| Formula | Symmetry | System | Method | Remark | Result |
|---|---|---|---|---|---|
| SiH3SiHSiH3 adsorbate on TaSi2(10-12), Si-terminated | - | - | rev-vdW-DF2 | an adsorbate has partly split; some starts fell apart, so it may be short-lived | shortest adsorbate-to-substrate Si–Ta bond distance 2.72 Å; shortest bond from adsorbate Si to surface Si 2.33 Å; shortest adsorbate-to-substrate H–Ta bond distance 1.88 Å; d_max(Si-H) within the adsorbate 1.71 Å; maximum Si–Si bond distance in the adsorbate 2.73 Å |
| clean copper (100) surface | - | ordered monolayer of the thiol C10H5F17S (R-SH → RS* + ½ H2, R = 1H,1H,2H,2H-perfluorodecyl), grafting density 2.25 molecules/nm², 1 per simulation cell | rev-vdW-DF2 | not checked against measurements | substrate workfunction (WF) before SAM deposition 4.81 eV |
| tetragonal TiPbO3 | - | - | HSE06 on r²SCAN+rVV10 geometries | functionals give different forms of the perovskite cell | theoretical E_gap 3.0 eV |
| NiSi2 | - | B-steps, running along a close-packed direction with triangular microfacets, on the (111) surface, fluorite structure, unreconstructed, terrace ending in a whole Si-Ni-Si layer, one layer high, from the vicinal (331) surface with terraces 7.7 Å wide, second lowest-energy edge termination in PBEsol at midway chemical potentials, whose least coordinated atom is Ni with 4 neighbours, with 1 fewer Si atom per period than the crystal and its terraces would have | r²SCAN+rVV10 on rescaled PBEsol geometries | such dipoles came out smaller than the few measured ones | dipole moment per step-edge period μ_step (positive for a work function decrease) -0.095 D |
| hydrogenated amorphous silicon, with 10% H (modelled as H12Si108) | - | reaction Si-H + H2 → Si-H + H2 of one molecule with one Si-H bond, at one 1.5 Å bond picked for a low transition state, with the attacked Si bonded to 1 H and 3 Si, and the leaving H to 1 Si, with the molecule beside it, before it reacts | r²SCAN+rVV10 | a learned potential made the glass | internuclear distance r between the attacked silicon and the leaving hydrogen 1.51 Å; Si(attacked)–H(attacking, from the molecule) distance 3.17 Å; H(attacking)–H(transferred) distance 0.78 Å; interatomic distance from the departing H to the transferring H 1.89 Å |
| the aqueous half-reaction [WO(OH)4(H2O)]⁻ + H⁺ + e⁻ ⇌ [W(OH)5(H2O)]⁻ | - | - | r²SCAN-D4/SMD//B3LYP-D4 with 12 explicit outer waters | the method's mean absolute error on like measurements is 0.30 V | standard reduction potential vs. SHE -1.18 V |
| cleavage of the Si–O bond by HF in water for the Si(OH)3-OSi(OH)F2 cluster model of SiO2 | - | 3 added explicit waters, c(etchant) = 1 mol/L, along the associative path | ωB97M-V/SMD//B3LYP-D4 | this method missed its lab check | ΔEel(separated reactants → reactant complex) -52.5 kJ/mol; ΔEel(separated reactants → TS1, Si–F formation + 2 H transfers) -30.1 kJ/mol; electronic energy of the adduct intermediate relative to the separated reactants -49.2 kJ/mol; relative electronic energy of transition state 2 (Si-O scission and H transfer, separated reactants as zero) -34.0 kJ/mol; electronic energy of the post-reactive complex measured from the reactants at infinite separation -68.4 kJ/mol |
| otherwise H-covered Si(001)-2×1 | - | reaction Cl* + H* → HCl(g) (recombinative desorption) at the two atoms of one dimer (Si-Cl and C-H), 2.36 nm² cell | HSE06-D3(BJ)//r²SCAN+rVV10 | r2SCAN+rVV10 missed its lab check on barriers; a lower path may exist | Ea 2.98 eV; reverse barrier height with respect to the products in their adsorbed state 0.14 eV; max(Ej − Ei) over all states i and later states j of the reaction path, including the desorbed state 3.29 eV |
| polar orthorhombic (Pca21) ZrO2 with Y on 6.25% of the cation sites and compensating vacancies on 1.56% of the O sites | - | film orientation (001), biaxial strain -2%, alloy model: one Zr30Y2O63 SQS, domain state: single, tensor axes: 1 = long axis, 3 = P direction from the fluorite reference | r²SCAN+rVV10 | not checked against measurements; functionals disagree widely | out-of-plane d33,f of a substrate-clamped film -2.39 pm/V |
| Pt2ScSi | Cmcm | r²SCAN meta-GGA geometry, axes labelled b, c, a from longest to shortest | PBEsol | - | G/A (ballistic) across (111) 0.417 ×10¹⁵ S/m² |
| oxidation by the HO2⁻ anion in water of the Ge-Si bond in a Ge(OSiH3)(SiH3)2-SiH3 cluster representing SiGe with a native oxide layer | - | 1 M etchant, +3 explicit H2O, multi-step oxidation | PBE0-D3(BJ)/SMD//B3LYP-D4 | this method missed its lab check; no saddle was found, so a constrained structure stands in for it | first transition-state free energy referenced to the reactants at infinite separation (germanium–oxygen bond formation, 25 °C) 25.7 kJ/mol |
| vapor-phase elimination of atomic Cl from ReO2Cl3 to give ReO2Cl2 | - | - | PBE0-D3(BJ)//ωB97X-D3(BJ) | not checked against measurements | ΔE_diss(0 K) 1.97 eV |